Simulation summary

HSE06 on r²SCAN geometries gives a Ga atom (bonded to 4 O; 3.61 Å from the defect) at an O vacancy holding one H (charge -1; as H on metal; the missing O was bonded to 2 Ga and 2 Zn; nearest metals Ga at 1.8 Å, Zn at 2.2 Å, Ga at 2.4 Å, Zn at 3.3 Å and Ga at 3.6 Å) in amorphous indium gallium zinc oxide with an atomic ratio of In:Ga:Zn = 1:3:2 (remark: such values missed their lab check; a learned potential made the glass; metals trap two of the electrons, and in HSE06 such forms are almost never as stable as charge +1) a quadrupole coupling C_Q of ⁷¹Ga of -20.3 MHz.

HSE06 on r²SCAN geometries predicts that a Ga atom (bonded to 4 O; 3.41 Å from the defect) at an O vacancy with one H 2.2 Å away (charge -1; as H on metal; the missing O was bonded to 2 Ga and 1 Zn; the metals nearest to the vacant site are Ga at 1.6 Å, Ga at 1.7 Å, Zn at 2.4 Å, Ga at 3.0 Å and Ga at 3.1 Å) in amorphous oxide of Ga and Zn in the atomic ratio 5:1 (remark: such values missed their lab check; a learned potential made the glass; metals trap two of the electrons) has a quadrupole coupling C_Q of ⁷¹Ga of 11.3 MHz.

HSE06 on r²SCAN geometries gives a Ga atom (bonded to 4 O at 1.79 to 1.89 Å) in amorphous Ga-Zn oxide (Ga:Zn = 2:1) (defect-free, quenched sample 4) (remark: such values missed their lab check; a learned potential made the glass; the sign means little, as η is near 1) a quadrupole coupling C_Q of ⁷¹Ga of -15.7 MHz.

r²SCAN predicts that a Ga atom (bonded to 4 O at 1.76 to 1.99 Å) in amorphous indium gallium zinc oxide with an atomic ratio of In:Ga:Zn = 1:4:1 (quenched structure 7, no defects) (remark: such values missed their lab check; a learned potential made the glass; the sign means little, as η is near 1) has a quadrupole coupling C_Q of ⁷¹Ga of -35.9 MHz and a field-gradient asymmetry η of 0.91.